An In atom (bonded to 5 O; to 6 O without the defect; 3.72 Å from the defect) at an O vacancy (charge +2; the missing O was bonded to 3 In and 1 Zn; nearest metals Zn at 1.7 Å, In at 2.2 Å, In at 2.3 Å, Ga at 3.1 Å and Ga at 3.3 Å) in non-crystalline InGaZnO4 was studied in r²SCAN (remark: such values missed their lab check, which had only other elements; a learned potential made the glass; includes a lasting rearrangement of the glass), where its nuclear quadrupole interaction constant C_Q(¹¹⁵In) equals -311 MHz and its EFG asymmetry parameter η equals 0.62.
The reaction O-H* + AlMe2(OiPr) → O-AlMe(OiPr)* + CH4 (AlMe2(OiPr) = isopropoxodimethylaluminium) on OH-terminated amorphous SiO2 (4.1 OH nm⁻²) (1.45 nm² surface unit cell) was studied in rev-vdW-DF2//r2SCAN+rVV10 (remark: r2SCAN+rVV10 missed its lab check on barriers; one patch of a glass that a learned potential made; the slab has a lower form), where its transition-state level, with the zero of energy at the separated reactants equals -1.02 eV.
Within B3LYP-D4/C-PCM, the first transition state in the aqueous cleavage of the Si-N bond of Si(OSiH3)(NH2)2-NHSiH3 (a cluster model of silicon oxynitride) by F⁻ (3 further explicit waters, etchant at 1 mol/L, associative path; at this point: Si-F forms) is found to have a r(Si–N_leaving) of 1.723 Å, an absolute value of the imaginary frequency of 111 1/cm, a length of the forming Si–F bond of 2.457 Å and an entering group–reaction centre–leaving group angle of 80 degrees.
A complex of the fluorine self-interstitial and hydrogen at an interstitial site in CaF2 [Fm-3m, cubic] (global-minimum configuration found for each charge state) was studied in DD-r2SCAN (remark: not checked against measurements), where its transition level ε(+/0) measured from the VBM equals 2.70 eV, its ∂(ε(+1/0) − E_VBM)/∂P equals -25 meV/GPa and its d[EC − ε(+1/0)]/dP equals 96 meV/GPa.